{"compound": "Ti₄N", "space_group": "Pm3̄m, cubic", "system": "using the Zr₄N cell parameters", "method": "TM", "magnetic moment per atom [μ_B/atom]": 0.10}
{"compound": "AgCu₃Nb₂", "space_group": "P6̄m2, hexagonal", "method": "GGA-PBEsol", "cell volume per atom [Å³ per atom]": 14.2}
{"compound": "ScBaB₂O₆", "space_group": "R3̄, rhombohedral", "method": "OFR2", "enthalpy of formation [eV/atom]": -2.75}
{"compound": "PbSnHf₄As₆", "space_group": "I4̄2m, tetragonal", "system": "+0.8% equibiaxial strain in (100)", "method": "HSE06 hybrid DFT", "remark": "doubtful", "density of states N(E) averaged over approximately E_F ± 0.4 eV [states/eV per atom]": 0.353}
{"compound": "ordered Na₁.₅Rb₀.₅AgBi", "space_group": "Pm, monoclinic", "method": "DFT-LDA", "cell volume per atom [Å³ per atom]": 28.2}
{"compound": "ordered Rb₀.₆Na₀.₄I", "space_group": "Immm, orthorhombic", "method": "r2SCAN meta-GGA", "remark": "without LO-TO splitting", "highest-frequency Γ mode without LO–TO splitting [cm⁻¹]": 168}
{"compound": "RuLaGe₂", "space_group": "R3̄m, rhombohedral", "method": "r2SCAN meta-GGA", "mass density [g/cm^3]": 7.812, "⟨d_NN⟩ [Å]": 2.682, "unit cell dimension a [Å]": 4.211, "cell parameter along the c axis [Å]": 15.99, "average of the 6 shortest interatomic distances from the Ru site [Å]": 2.544}
{"compound": "PtRh", "space_group": "R-3m", "method": "BEEF-vdW", "calculated band gap [eV]": 0.00}
{"compound": "Os₂YLaGe₂Si₄", "space_group": "Amm2, orthorhombic", "method": "SevenNet-l3i5 (machine-learned potential)", "cell volume per atom [Å³ per atom]": 18.7}
{"compound": "InLa₇", "space_group": "Fm3̄m, cubic", "system": "+4.5% uniaxial deformation along [110]", "method": "PET-MAD-S 1.6 (machine-learned potential)", "remark": "doubtful: this method may have relaxed the cell to another structure than the given one", "cell volume per atom [Å³ per atom]": 34.0}
{"compound": "AlGaZnSeS₂Te", "space_group": "P1, triclinic", "method": "HISS", "remark": "doubtful", "CBM effective mass [m0]": 0.25}
{"compound": "BiIn₂Au₂Sb", "space_group": "P4̄m2, tetragonal", "system": "+1% equibiaxial strain in (001)", "method": "SCAN+rVV10", "density of states N(E) averaged over approximately E_F ± 0.2 eV [states/eV per atom]": 0.314, "strain energy per atom [meV atom⁻¹]": 2.160, "average in-plane stress (tensile positive) [GPa]": 0.958}